Simulation summary

At the PET-OMat-S (machine-learned potential) level, the (010) surface plane of indium gallium aluminum phosphide InGaAl₂P₄ (Cm, No. 8) (d_slab = 5.9 Å) shows a surface energy of 0.79 J/m2.

At the rigid-ion Morse (force field) level, the (001) surface plane of manganosite (manganous oxide) (d_slab = 13.3 Å) (remark: not the ground state) shows a surface energy of 0.96 J/m2.

According to MS2, the (110) surface of TaAs (I41md) (7.3 Å film) (remark: doubtful: it includes the strain energy of another functional's geometry) has a surface energy of 2.22 J/m2.

At the MS2 level, the (0001) surface of MnCo2 (P-3m1) (11.9 Å film) (remark: doubtful: it includes the strain energy of another functional's geometry) shows a surface energy of 2.62 J/m2.

According to DFT (PBE), the (110) Si₃Ge₂C₃ surface (Fmm2, No. 42) (d_slab = 9.5 Å) (remark: doubtful: it includes the strain energy of another functional's geometry) has a surface energy of 1.54 J/m2.

According to DFT (PBE), the (100) surface plane of rubidium gold oxide RbAuO₂ (Cmcm, No. 63) (d_slab = 9.4 Å) (remark: doubtful: it includes the strain energy of another functional's geometry) has a surface energy of 0.20 J/m2.

At the optB86b-vdW level, the (100) surface of Pb5Se4Te (C2/m) (6.3 Å film) (remark: doubtful: it includes the strain energy of another functional's geometry) shows a surface energy of 0.64 J/m2.

At the PET-OMAD-S (machine-learned potential) level, the (010) surface of TiNbMo2 (Imm2) (4.4 Å film) shows a surface energy of 2.47 J/m2.